[r2SCAN+rVV10] La8Ge3Se4S (R-3m): D(E_F) = 0.28 per eV per atom
[DFT-r2SCAN] Nb2PtGa (Pmmm): D(E_F) = 0.66 per eV per atom
[DFT-r2SCAN] Y₃PtAl₃Ge₂ (P-62m, #189): D(E_F) = 0.44 per eV per atom
[DFT-r2SCAN] Zr₂Cr₃Mn (C2/m, #12): D(E_F) = 0.68 per eV per atom
[DFT-r2SCAN] Zn3Ga3Al (R-3): D(E_F) = 0.33 per eV per atom
[DFT-r2SCAN] Sc₂MgHf₂ (P-3m1, #164): D(E_F) = 0.65 per eV per atom
[DFT-r2SCAN] MgZr5 (P4/mmm): D(E_F) = 1.18 per eV per atom
[DFT-r2SCAN] Ba₂SrCaPt (P4/mmm, #123): D(E_F) = 0.72 per eV per atom